Formula  Symmetry  Case  Functional  Remark  Isotropic component of the aluminum-27 hyperfine interaction [MHz]  ²⁷Al dipolar hyperfine coupling b (A∥ = a_iso + 2b) [MHz]
α-Al2O3  R-3c, rhombohedral  Cl on the O site complexed with Ga on the Al site (Cl_O–Ga_Al), charge 0, spin 1/2, about C1 symmetry, nucleus: Al with 5 O at 1.78 to 2.00 Å and 1 Cl at 2.13 Å, 4.18 Å from the atom with the most spin  DD-PBE0 on HSE06 geometries  this charge is never the stable one; the isotropic part lacks core polarization  10.9  0.65
2H-AlN  -  S on the N site complexed with Zr on the Al site (S_N–Zr_Al), charge -1, spin 1/2, about C1 symmetry, nucleus: Al with 4 N at 1.86 to 1.96 Å, 2.68 Å from the atom with the most spin  DD-PBE0 on HSE06 geometries  the ground state is unsure; the isotropic part lacks core polarization  -5.93  2.58